Compound, Symmetry, Functional, Result
SiO2, Ima2, GGA-PBEsol, d_max from O to its first coordination shell 1.622 Å
SiGe, P-6m2, GGA-PBEsol, mean atomic volume 21.2 Å³ per atom